First-principles data

monoclinic C3N2Ti8 (C2/m) was studied in r2SCAN, where its reflectance (450 nm) equals 42 %, its reflectance (550 nm) equals 51 %, its reflectance (633 nm) equals 53 % and its reflectance (650 nm) equals 53 %.

Within r2SCAN, tetragonal HfSnTi2 (P4/mmm) is found to have a reflectance (450 nm) of 46 %, a reflectance (550 nm) of 50 %, a reflectance (633 nm) of 55 % and a reflectance (650 nm) of 57 %.

Within r2SCAN, rhombohedral CP3S4Y8 (R-3m) is found to have a reflectance (450 nm) of 25 %, a reflectance (550 nm) of 24 %, a reflectance (633 nm) of 16 % and a reflectance (650 nm) of 14 %.

trigonal AsNNp2O (P3m1) was studied in r2SCAN, where its reflectance (450 nm) equals 33 %, its reflectance (550 nm) equals 38 %, its reflectance (633 nm) equals 44 % and its reflectance (650 nm) equals 44 %.

Within r2SCAN+rVV10, rhombohedral Ni2SbSe3 (R-3m) is found to have a reflectance (450 nm) of 55 %, a reflectance (550 nm) of 57 %, a reflectance (633 nm) of 60 % and a reflectance (650 nm) of 61 %.

BaIrAl2 (Cmcm) was studied in r2SCAN, where its reflectance (450 nm) equals 41 %, its reflectance (550 nm) equals 45 %, its reflectance (633 nm) equals 50 % and its reflectance (650 nm) equals 53 %.

Within r2SCAN, tetragonal Co2NiPt (I-4m2) is found to have a reflectance (450 nm) of 65 %, a reflectance (550 nm) of 64 %, a reflectance (633 nm) of 64 % and a reflectance (650 nm) of 65 %.

tetragonal Al2Cu2La (I4/mmm) was studied in r2SCAN, where its reflectance (450 nm) equals 55 %, its reflectance (550 nm) equals 55 %, its reflectance (633 nm) equals 52 % and its reflectance (650 nm) equals 53 %.

orthorhombic Ga13Ta5 (Cmmm) was studied in r2SCAN, where its reflectance (450 nm) equals 52 %, its reflectance (550 nm) equals 49 %, its reflectance (633 nm) equals 49 % and its reflectance (650 nm) equals 49 %.

Within r2SCAN, monoclinic Ca3Ga3Ir (C2/m) is found to have a reflectance (450 nm) of 50 %, a reflectance (550 nm) of 52 %, a reflectance (633 nm) of 50 % and a reflectance (650 nm) of 51 %.

Within r2SCAN, tetragonal CaCoGe3 (I4mm) is found to have a reflectance (450 nm) of 56 %, a reflectance (550 nm) of 53 %, a reflectance (633 nm) of 55 % and a reflectance (650 nm) of 55 %.

Within r2SCAN, monoclinic Ga8IrPt2 (C2/m) is found to have a reflectance (450 nm) of 51 %, a reflectance (550 nm) of 51 %, a reflectance (633 nm) of 52 % and a reflectance (650 nm) of 52 %.

orthorhombic Pd4Sn4Y3 (Immm) was studied in r2SCAN, where its reflectance (450 nm) equals 41 %, its reflectance (550 nm) equals 49 %, its reflectance (633 nm) equals 52 % and its reflectance (650 nm) equals 53 %.

tetragonal Ag3Ga4MgSr2 (P-4m2) was studied in r2SCAN, where its reflectance (450 nm) equals 43 %, its reflectance (550 nm) equals 74 %, its reflectance (633 nm) equals 76 % and its reflectance (650 nm) equals 76 %.

Within r2SCAN, La2RhPt (Amm2) is found to have a reflectance (450 nm) of 53 %, a reflectance (550 nm) of 55 %, a reflectance (633 nm) of 52 % and a reflectance (650 nm) of 51 %.

Within r2SCAN, rhombohedral Ca3MgS8Y3 (R-3m) is found to have a reflectance (450 nm) of 16 %, a reflectance (550 nm) of 13 %, a reflectance (633 nm) of 10 % and a reflectance (650 nm) of 9 %.